When a sheet of CdGeCl6 is calculated with optB88-vdW, the electron band mass is 4.45 m_e.

We ran DFT (PBEsol) on tetragonal Pb2Al2ZrCa [I4mm, tetragonal] and found that its calculated energy band gap is 0.00 eV.

We ran DFT (PBE) on the (001) surface plane of fcc nickel hydride (5.6 Å thick layer) and found that its workfunction is 4.80 eV.

When the (001) surface plane of orthorhombic CuW [Cmme, orthorhombic] (8.0 Å thick layer) is calculated with DFT (PBE), the workfunction is 5.51 eV.

We ran PBE0@PBE on Al substituting for Ga in InGaS3 [R32] (1 in 6) (remark: doubtful) and found that its calculated E_gap (HOMO-LUMO) is 1.998 eV.

When monoclinic Al3GaInAs5 [Cm, monoclinic] is calculated with GFN1-xTB (tight binding), the highest phonon frequency at q = 0 for the cell used in the calculation is 370.7 cm-1.

When P substituting for S in Pt2SSe3 [P3m1] (1 in 4) is calculated with r2SCAN+rVV10, the DOS within ~0.4 eV of EF is 0.187 states/eV per atom.

We ran PBE+D3(BJ) on a sheet of VSe2 [P-3m1] (2 layers) (remark: not the ground state) and found that its average distance from each atom to its closest neighbor is 2.470 Å, its out-of-plane distance between the outermost atoms is 9.176 Å and its mean interlayer distance is 6.002 Å.